First-principles data

- fcc-Ag0.75Au0.25 random alloy: r2SCAN mean Bader charge of Au -0.27 e, mean Bader charge of Ag 0.09 e
- purple gold [Fm-3m]: r2SCAN mean Bader charge of Au -3.61 e, mean Bader charge of Al 1.81 e